tetragonal SrNi4P2 (P4_2/mnm), (001) slab, film 3.5 angstroms in thickness
functional: r2SCAN+rVV10
surface energy: 1.39 J/m2

CsHg2GaTe4 (I222), (001) surface, 9.4 Å film
functional: HSE
surface energy: 0.08 J/m2

monoclinic Sc6PtSe5 (C2/m), (010) slab, film 5.7 angstroms in thickness
functional: GGA-PBEsol
surface energy: 1.00 J/m2

tetragonal MoRh4 (I4/m), (110) slab, film 8.5 angstroms in thickness
functional: HSE12
remark: doubtful: it includes the strain energy of another functional's geometry
surface energy: 2.67 J/m2

CoPtNi2 (I4/mmm), (100) surface, 7.2 Å film
functional: r²SCAN
remark: doubtful: it includes the strain energy of another functional's geometry
surface energy: 2.26 J/m2

rhombohedral Ga3AlP3Sb (R3m), (11-20) slab, film 9.9 angstroms in thickness
functional: PBEsol+D3(BJ)
remark: doubtful: it includes the strain energy of another functional's geometry
surface energy: 0.97 J/m2

orthorhombic YAlO3 (Pnma), (001) slab, film 5.2 angstroms in thickness
functional: GGA-PBEsol
surface energy: 1.52 J/m2

La3PdSn3Ge2 (P-62m), (10-10) surface, 19.8 Å film
functional: r²SCAN
remark: doubtful: the reference from which the result counts may be unsound
surface energy: 0.59 J/m2

rhombohedral Sr5Mg (R32), (10-10) slab, film 6.0 angstroms in thickness
functional: r²SCAN
remark: doubtful: it includes the strain energy of another functional's geometry
surface energy: 0.34 J/m2

tetragonal ordered W0.8Mo0.2 (I4/m), (100) slab, film 10.6 angstroms in thickness
functional: EAM (force field)
surface energy: 2.82 J/m2

Sr2PtIn6 (P-3m1), (10-10) surface, 5.7 Å film
functional: r²SCAN
surface energy: 0.52 J/m2

trigonal Sr6Pt2Au (P-31m), (10-11) slab, film 9.5 angstroms in thickness
functional: GGA-PBEsol
surface energy: 0.54 J/m2